Computed values

1. a-In–Ga–Zn–O with cation ratio In:Ga:Zn = 10:1:1, O atom (bonded to 3 In; 1.73 Å from the defect) at interstitial H (charge -1; as a hydroxyl; nearest metals In at 2.7 Å, In at 2.8 Å, In at 2.8 Å, In at 3.0 Å and In at 3.0 Å): DFT-r2SCAN (remark: not checked against measurements; a learned potential made the glass; metals trap two of the electrons, and in HSE06 such forms are almost never as stable as charge +1; includes a lasting rearrangement of the glass; without the cell's charged background, about 0.2 eV higher per unit of positive charge; with the core hole its sign may differ) initial-state O 1s core-level binding energy shift relative to the O average in the defect-free film -0.55 eV, initial-state ΔBE(O 1s) vs. the same atom without the defect 0.43 eV
2. amorphous In-Ga-O with In:Ga = 3:1, O atom (of a hydroxyl; neighbours In at 2.24 Å (which has 6 O), In at 2.28 Å (5 O), In at 2.33 Å (6 O); H at 1.004 Å; 1.0 Å from the defect) at interstitial H (charge +1; as a hydroxyl; nearest metals In at 2.6 Å, In at 2.6 Å, In at 2.6 Å, In at 2.8 Å and In at 3.2 Å): DFT-r2SCAN (remark: not checked against measurements; a learned potential made the glass; includes a lasting rearrangement of the glass; without the cell's charged background, about 0.2 eV higher per unit of positive charge; with the core hole its sign may differ) initial-state O 1s core-level binding energy shift relative to the O average in the defect-free film 0.50 eV, initial-state ΔBE(O 1s) vs. the same atom without the defect 0.96 eV
3. a-In–Ga–Zn–O with cation ratio In:Ga:Zn = 1:3:6, O atom (bonded to 1 In and 2 Ga; 3.55 Å from the defect) at an O vacancy holding one H (charge +1; as H on metal; the missing O was bonded to 1 Ga and 3 Zn; nearest metals Zn at 1.8 Å, Zn at 1.8 Å, Zn at 2.7 Å, Zn at 2.9 Å and Ga at 2.9 Å): DFT-r2SCAN (remark: not checked against measurements; a learned potential made the glass; includes a lasting rearrangement of the glass; without the cell's charged background, about 0.2 eV higher per unit of positive charge; with the core hole its sign may differ) initial-state O 1s core-level binding energy shift relative to the O average in the defect-free film -0.04 eV, initial-state ΔBE(O 1s) vs. the same atom without the defect 0.07 eV
4. amorphous In-Zn oxide (In:Zn = 1:5), O atom (bonded to 2 In and 2 Zn; 3.01 Å from the defect) at an O vacancy holding one H (charge -1; as H on metal; the missing O was bonded to 2 In and 2 Zn; nearest metals Zn at 1.8 Å, In at 2.3 Å, In at 2.4 Å, Zn at 2.7 Å and Zn at 3.6 Å): DFT-r2SCAN (remark: not checked against measurements; a learned potential made the glass; it may ionize in a larger cell; metals trap two of the electrons, and in HSE06 such forms are almost never as stable as charge +1; without the cell's charged background, about 0.2 eV higher per unit of positive charge; with the core hole its sign may differ) initial-state O 1s core-level binding energy shift relative to the O average in the defect-free film -0.14 eV, initial-state ΔBE(O 1s) vs. the same atom without the defect 0.04 eV
5. amorphous Ga-Zn-O with Ga:Zn = 2:1, O atom (bonded to 2 Ga and 1 Zn; to 2 Ga without the defect; 3.27 Å from the defect) at interstitial H (charge +1; as a hydroxyl; nearest metals Ga at 2.3 Å, Ga at 2.4 Å, Ga at 2.6 Å, Ga at 3.3 Å and Ga at 3.3 Å): DFT-r2SCAN (remark: not checked against measurements; a learned potential made the glass; without the cell's charged background, about 0.2 eV higher per unit of positive charge; with the core hole its sign may differ) initial-state O 1s core-level binding energy shift relative to the O average in the defect-free film -0.47 eV, initial-state ΔBE(O 1s) vs. the same atom without the defect 0.28 eV
6. In₂O₃ in the amorphous phase, O atom (bonded to 4 In; 2.50 Å from the defect) at interstitial H (charge -1; as a hydroxyl; nearest metals In at 2.5 Å, In at 2.6 Å, In at 2.6 Å, In at 2.7 Å and In at 3.0 Å): DFT-r2SCAN (remark: not checked against measurements; a learned potential made the glass; it may ionize in a larger cell; metals trap two of the electrons, and in HSE06 such forms are almost never as stable as charge +1; includes a lasting rearrangement of the glass; without the cell's charged background, about 0.2 eV higher per unit of positive charge; with the core hole its sign may differ) initial-state O 1s core-level binding energy shift relative to the O average in the defect-free film -0.13 eV, initial-state ΔBE(O 1s) vs. the same atom without the defect -0.17 eV
7. amorphous Ga-Zn-O with Ga:Zn = 1:5, O atom (bonded to 4 Zn; 3.35 Å from the defect) at an O vacancy (charge +2; the missing O was bonded to 1 Ga and 2 Zn; nearest metals Ga at 1.8 Å, Zn at 2.1 Å, Zn at 2.5 Å, Zn at 3.2 Å and Zn at 3.6 Å): DFT-r2SCAN (remark: not checked against measurements; a learned potential made the glass; without the cell's charged background, about 0.2 eV higher per unit of positive charge; with the core hole its sign may differ) initial-state O 1s core-level binding energy shift relative to the O average in the defect-free film -0.05 eV, initial-state ΔBE(O 1s) vs. the same atom without the defect 0.18 eV
8. amorphous Ga-Zn-O with Ga:Zn = 1:1, O atom (bonded to 1 Ga and 2 Zn; 3.26 Å from the defect) at an O vacancy with one H 3.9 Å away (charge -1; as H on metal; the missing O was bonded to 3 Ga; the metals nearest to the vacant site are Ga at 1.3 Å, Ga at 1.5 Å, Zn at 1.8 Å, Zn at 3.2 Å and Zn at 3.3 Å): DFT-r2SCAN (remark: not checked against measurements; a learned potential made the glass; metals trap two of the electrons; without the cell's charged background, about 0.2 eV higher per unit of positive charge; with the core hole its sign may differ) initial-state O 1s core-level binding energy shift relative to the O average in the defect-free film -0.43 eV, initial-state ΔBE(O 1s) vs. the same atom without the defect -0.11 eV
9. a-In–Ga–Zn–O with cation ratio In:Ga:Zn = 1:4:1, O atom (of a hydroxyl; neighbours Zn at 1.96 Å (which has 4 O), Ga at 2.12 Å (5 O), In at 2.52 Å (6 O); H at 0.961 Å; 0.96 Å from the defect) at interstitial H (charge -1; as a hydroxyl; nearest metals Ga at 2.4 Å, Zn at 2.4 Å, Ga at 2.5 Å, Ga at 2.5 Å and In at 2.8 Å): DFT-r2SCAN (remark: not checked against measurements; a learned potential made the glass; metals trap two of the electrons, and in HSE06 such forms are almost never as stable as charge +1; without the cell's charged background, about 0.2 eV higher per unit of positive charge; with the core hole its sign may differ) initial-state O 1s core-level binding energy shift relative to the O average in the defect-free film -0.04 eV, initial-state ΔBE(O 1s) vs. the same atom without the defect 0.23 eV
10. amorphous In-Ga-O with In:Ga = 2:1, O atom (bonded to 1 In and 2 Ga; 2.96 Å from the defect) at interstitial H (charge +1; as a hydroxyl; nearest metals Ga at 2.4 Å, In at 2.6 Å, Ga at 2.7 Å, In at 2.7 Å and Ga at 2.8 Å): DFT-r2SCAN (remark: not checked against measurements; a learned potential made the glass; without the cell's charged background, about 0.2 eV higher per unit of positive charge; with the core hole its sign may differ) initial-state O 1s core-level binding energy shift relative to the O average in the defect-free film 0.63 eV, initial-state ΔBE(O 1s) vs. the same atom without the defect 0.19 eV
11. a-In–Ga–Zn–O with cation ratio In:Ga:Zn = 3:2:1, O atom (bonded to 3 In and 1 Zn; 2.53 Å from the defect) at an O vacancy holding two H (charge +2; as one H on metal and a hydroxyl; the missing O was bonded to 2 In and 1 Ga; nearest metals In at 2.0 Å, In at 2.1 Å, Ga at 2.8 Å, Ga at 3.0 Å and Ga at 3.4 Å): DFT-r2SCAN (remark: not checked against measurements; a learned potential made the glass; without the cell's charged background, about 0.2 eV higher per unit of positive charge; with the core hole its sign may differ) initial-state O 1s core-level binding energy shift relative to the O average in the defect-free film -0.04 eV, initial-state ΔBE(O 1s) vs. the same atom without the defect 0.21 eV
12. amorphous In-Zn oxide (In:Zn = 5:1), O atom (bonded to 4 In; 3.10 Å from the defect) at an O vacancy (charge 0; the missing O was bonded to 3 In; nearest metals In at 1.6 Å, In at 1.9 Å, In at 2.1 Å, In at 3.6 Å and In at 3.6 Å): DFT-r2SCAN (remark: not checked against measurements; a learned potential made the glass; with the core hole its sign may differ) initial-state O 1s core-level binding energy shift relative to the O average in the defect-free film 0.33 eV, initial-state ΔBE(O 1s) vs. the same atom without the defect -0.16 eV